Simulation summary

According to DFT-r2SCAN, Al_Nb (3-fold site) in hexagonal perovskite Ba5Nb4O15 (1-in-4 replacement) has a unit cell dimension a of 5.731 Å, a c-axis lattice parameter of 11.87 Å, an average distance from the dopant site to its 3 nearest neighbors of 1.866 Å and a lattice volume change on a per-atom basis of -2.280 %.